Calculated properties

rhombohedral CrMo7 (space group R-3m), (11-20) facet
functional: DFT-r2SCAN
E_surf: 2.9 J/m^2

tetragonal ordered Hg0.25Zn0.75Se (space group I-42m), (110) facet
functional: r2SCAN+rVV10
E_surf: 0.5 J/m^2